tetragonal NaCoAlH5 [P4/nmm] was studied in GGA-PBE, where its formation energy equals -0.15 eV/atom.